Crystal  Space group  Case  Method  Result
ZrHfO4  I-4m2  (001) plane strained biaxially by +3%  GGA-PBEsol  energy difference ΔE with respect to the unstrained lattice 21.37 meV per atom; mean in-plane stress σ∥ (positive = tensile) 8.279 GPa; hole effective mass (harmonic mean over directions) 1.803 m₀
MgInAlO4  R3m  -  SevenNet-0 (machine-learned potential)  Voigt–Reuss–Hill shear modulus 58.14 GPa; polycrystalline Young's modulus (Hill) 154.8 GPa; C11 229.2 GPa; C12 123.7 GPa; C13 107.0 GPa; C33 240.1 GPa
CdHg2S3  Imm2  -  Stillinger-Weber (force field)  K0 66 GPa
MoCo  R-3m  at the lattice parameters of MoRu  GGA-PBE  calculated band gap Eg 0.00 eV